Simulation summary

WMoSe3Te, sheet, +1.5% uniaxial strain along a shortest lattice vector, other dimensions held | HSE06@PBE (remark: doubtful) | electron affinity 3.56 eV
InGa₅Te₅Se, freestanding sheet, both in-plane lattice constants changed by +2.25% | PBE (remark: doubtful) | electron affinity 4.21 eV
CdZnF₄, freestanding sheet, uniaxially strained by +2.4% along a shortest lattice vector | LAK | electron affinity 4.48 eV
Ge₂PBr, freestanding sheet, both in-plane lattice constants changed by +1% | HSEsol | electron affinity 4.19 eV
Sn₄S₃Se, freestanding sheet, both in-plane lattice constants changed by +0.75% | RPBE (remark: doubtful) | electron affinity 3.13 eV
SnSSe, freestanding sheet, +1.5% in-plane uniaxial strain perpendicular to the shortest lattice vector | PBE | electron affinity 5.37 eV
AsScS₃, freestanding sheet | PBE+D3(BJ) | electron affinity 4.92 eV
antimony(III) telluride, freestanding sheet | PBE+D3 | electron affinity 4.18 eV